| Compound | Space group | Case | Method | Remark | Result |
|---|---|---|---|---|---|
| Hf4PbC3 | P63/mmc | - | r²SCAN+rVV10 | - | density 13.22 g/cm³; energy above competing phases 3 meV/atom; cohesive energy 7.58 eV/atom; states at Fermi level 0.25 per eV per atom |
| Sc4PtGe3 | No. 25 | - | r2SCAN | - | net magnetic moment 0.00 μB per atom |
| Pd2AuHg | No. 225 | (111) surface | r2SCAN | - | work function 4.64 eV |
| Ta2ReTc | No. 225 | (331) surface | r2SCAN | - | surface energy 3.56 J/m² |
| LiHg3 | No. 194 | (10-10) surface | r2SCAN | - | surface energy 0.34 J/m² |
| La4GeTe3 | Cmmm | element: O | r²SCAN+rVV10 | - | mean binding energy of O in the voids 4.03 eV; swelling on filling with O 9.4 %; O atoms taken up per formula unit 2 |
| BaZn2Sb2 | No. 62 | (201) surface | r²SCAN+rVV10 | - | surface energy 0.66 J/m² |
| Na3AlSe3 | No. 14 | - | DD-r²SCANH with spin-orbit coupling | - | theoretical band gap 4.57 eV |
| Hf6Fe16Si7 | No. 225 | (100) surface | RPBE | - | adsorption energy of H by RPBE -0.66 eV; adsorption energy of S by RPBE -3.70 eV; adsorption energy of H less that of S by RPBE 3.04 eV |
| Ba2Rh2Pb | No. 15 | (11-3) surface | r2SCAN | - | work function 2.59 eV |
| LaAgSb2 | No. 129 | (111) surface | r2SCAN | - | work function 3.86 eV |
| ZrWMoO8 | P3m1 | (0001) surface | r²SCAN+D4 | - | surface energy 0.24 J/m² |
| BaPb3 | P63/mmc | - | r2SCAN | - | bulk modulus 30 GPa |
| KPbP | No. 186 | (11-20) surface | r²SCAN+rVV10 | - | surface energy 0.59 J/m² |
| TaNb2W2 | No. 139 | - | r2SCAN | - | shear modulus 56 GPa; Young's modulus 154 GPa |
| CrCd8Ge7P16 | I-4 | - | r²SCANh | - | density 4.56 g/cm³; energy above competing phases 45 meV/atom |
| chalcopyrite CuBS2 | - | - | r²SCAN+rVV10 | - | density 4.12 g/cm³; energy above competing phases -23 meV/atom; cohesive energy 4.61 eV/atom |
| LiZnCl3 | No. 12 | - | r²SCAN+rVV10 | - | density 2.62 g/cm³; energy above competing phases 50 meV/atom; cohesive energy 3.11 eV/atom |
| LaCu2Sn2 | No. 129 | (112) surface | r2SCAN | on (112), with the saddle 0.18 eV below the gas | barrier to splitting gaseous CO2 in r2SCAN 0.00 eV |
| InAl3P4 | P-43m | Si on P's site | the study of a defect (r²SCAN, against HSE06's band edges) | - | defect's formation energy in mid-gap, under the growth that favours it 1.58 eV |
| LaSb2 | No. 64 | (112) surface | r²SCAN+rVV10 | - | work function 4.08 eV |
| CuZn2AlSe4 | No. 121 | - | r²SCAN+rVV10 | - | density 5.09 g/cm³; energy above competing phases 0 meV/atom; cohesive energy 3.54 eV/atom |
| Mg3SeS2 | P-3m1 | (01-13) surface | r²SCAN+rVV10 | - | surface energy 0.72 J/m² |
| ZrMoN2 | No. 62 | - | r²SCANh | - | formation energy -1.28 eV per atom |